Calculated properties

We ran ωB97M-V/SMD//B3LYP-D4 on intermediate 1 in the scission of the Si-Sn bond of SiGeSn (cluster model SiH2(OH)-SnH3) by the HF2⁻ anion in an aqueous medium (3 further explicit waters, etchant at 1 mol/L, associative path; at this point: adduct) and found that its Wiberg bond order between the central Si and the leaving Sn is 0.92, its central Si atomic charge (IAO) is 0.87 e, its intrinsic atomic orbital (IAO) charge of the departing tin is 0.38 e and its WBI of the newly formed Si–F bond is 0.38.